With HSE, we obtain for Ag$_2$AsO$_8$PSr$_2$ (Amm2) ([010] axis strained by +2%, remaining dimensions unchanged) a computed lowest direct band-gap energy E$_{dir}$ of 4.180 eV.
With r²SCAN, we obtain for GaPSSe$_3$ (P1) a v$_t$ (polycrystal) of 2.021 km s⁻¹ and an elastic Debye temperature θ$_D$ of 225.2 K.